Simulation summary

| formula | space group | case | method | remark | cleavage energy E_cl [J/m2] |
|---|---|---|---|---|---|
| trigonal GaInSe2 | P3m1, No. 156 | two-dimensional (2D) nanosheet, layer number N = 1 | PBE+D3(BJ) | - | 0.3 |
| α-AgF2 | Pbca | sheet, 2 layers | PBE+D3(BJ) | - | 0.5 |
| orthorhombic AgNO2 | Imm2, No. 44 | two-dimensional (2D) nanosheet, layer number N = 1 | DFT (LDA) | - | 0.5 |
| monoclinic InSe | - | two-dimensional (2D) nanosheet, 2 ML | PET-OMAD-S+D3(BJ) (machine-learned potential) | - | 0.9 |
| Nb2O5 | P21/m | sheet, 1 layer | PBE+D3(BJ) | - | 0.5 |
| monoclinic Sb4Se3S3 | P2/m, No. 10 | two-dimensional (2D) nanosheet, layer number N = 1 | PBE+D3(BJ) | - | 0.4 |
| monoclinic CdGeI4 | Pm, No. 6 | two-dimensional (2D) nanosheet, layer number N = 1 | PBE+D3(BJ) | - | 0.2 |
| monoclinic GeP | C2/m, No. 12 | two-dimensional (2D) nanosheet, 2 ML | PBE+D3(BJ) | doubtful: the k-mesh, or the interpolation on it, may be too coarse | 0.8 |